1. AlZnYLa [F4̄3m], neutral La vacancy defect (Vac(La)), 32 atoms per supercell: MVS electronic density of states near the Fermi level (within about 0.4 eV) 0.624 states/eV per atom
2. SnAu₈Ca₂ [P1̄], substitutional Pt on the Au site (Pt(Au)) (site 4 of 4), on 1 of 24 sublattice sites: r²SCAN-L electronic density of states near the Fermi level (within about 0.4 eV) 0.345 states/eV per atom